{"formula": "TaCo₂As₃", "sg": "P6₃/mmc", "xc": "r²SCAN+rVV10", "formation energy [eV per atom]": -0.32}
{"formula": "CrTiMoO₆", "sg": "Cmmm", "xc": "r²SCAN+U", "formation energy [eV per atom]": -2.53}